Simulation summary

* Zr5Zn4Al (P4/mmm): OFR2 density of states within about 0.2 eV of the Fermi level 0.646 states/eV per atom
* In2Se (Pn-3m, No. 224): HSE06 hybrid DFT calculated smallest direct gap 0.295 eV
* In4Al3P6Sb (R3m): HSE06 hybrid DFT energy of formation -0.40 eV/atom
* V3Pt (Pm-3m, No. 221): rMS-RPBEl energy of formation -0.31 eV/atom
* C5H8F4N2O (C2/c, No. 15), at 1 GPa: HSE06+D3(BJ) calculated smallest direct gap 6.414 eV
* SrPS4 (P-1, No. 2): MACE-MPA-0 (machine-learned potential) volume 26.5 Å³/atom
* Mg2GeO4 (C2/m), on the lattice of Mg2SnO4: r2SCAN meta-GGA extinction coefficient at 589 nm 0.000
* CrPt2Cd (P4/mmm), +1.2% uniaxial strain along [110]: HSE06 hybrid DFT net moment 0.00 μB/atom
* CdMoF6 (P63/mmc): HSEsol calculated band gap 0.00 eV
* PuAl3 (Pm-3m): r²SCAN-L (remark: not the ground state; doubtful) density of states within about 0.2 eV of the Fermi level 1.532 states/eV per atom, spin polarisation near the Fermi level 69.21 %, largest spin moment on one atom 5.006 μB
* PbMoF6 (R-3, No. 148): vdW-DF-C09 (remark: doubtful: it includes the strain energy of another functional's geometry) energy of formation -2.47 eV/atom
* tetragonal KNbO3: G0W0+BSE binding energy of the lowest direct exciton 0.530 eV, energy of the lowest bright exciton 3.348 eV, refractive index at 589 nm with excitons 2.413; vs lab value: KNbO3 (Amm2): refractive index = 2.3
* BaAgCrTe3 (P21/m), spins ferromagnetic: DFT (PBEsol) volume 27.5 Å³/atom
* Cs3KAg2Sb2 (Pm, No. 6): TPSS volume 41.3 Å³/atom
* S (P3221, No. 154), +1.5% [0001] uniaxial strain, lateral dimensions fixed: RS-DDH calculated smallest direct gap 3.757 eV
* PbGe3Se6 (Pm, No. 6), strained +6.75% in shear between [100] and [010]: HSE06 hybrid DFT density of states within about 0.2 eV of the Fermi level 0.213 states/eV per atom
* SnGeO4 (I-4): CAM-B3LYP onset of strong absorption (10 per μm) 8.117 eV, reflectance at 589 nm 3.938 %, refractive index at 589 nm 1.495, extinction coefficient at 589 nm 0.000, refractive index at 193 nm 1.627, extinction coefficient at 193 nm 0.000
* Ti3S5Te (P31m, No. 157): r²SCAN+D3(BJ) energy of formation -1.44 eV/atom
* YCo2Ge2 (I4/mmm, No. 139): r2SCAN meta-GGA energy of formation -0.56 eV/atom
* Al2O3 (Pbca, No. 61): DD-RSH-CAM calculated smallest direct gap 9.814 eV; vs lab value: Al2O3 (sapphire, R-3c): band gap = 9.0 eV (300 K)
* Mg2Ni2Si3 (C2/m, No. 12): HSE06 hybrid DFT density of states within about 0.2 eV of the Fermi level 0.222 states/eV per atom
* AsSI (P-1): HSE06+D3(BJ) calculated smallest direct gap 2.132 eV
* Ti5Nb4Ir (P4/mmm, No. 123): PET-OMAD-S (machine-learned potential) (remark: without LO-TO splitting) top optical phonon 282 cm-1
* Ir2Rh3Ag (P3m1, No. 156): OFR2 density of states within about 0.2 eV of the Fermi level 1.252 states/eV per atom